Within r²SCAN, trigonal GaO3Sn (P-31m) (fixed AlSnO3 cell) is found to have a mean electron effective mass of 0.29 m_e.